Within DFT (PBEsol), Al4Si4As3P [Cm] is found to have a hole mass (harmonic mean over directions) of 0.245 m_e, a shear modulus (Hill average) of 45.97 GPa, a Young's modulus (Hill average) of 115.7 GPa, a highest zone-centre vibration of the computed cell of 473.2 cm⁻¹, an energy of mixing from AlSiP and AlSiAs in the P3m1 structure of 0.366 meV/atom and a Poisson's ratio (Hill average) of 0.258.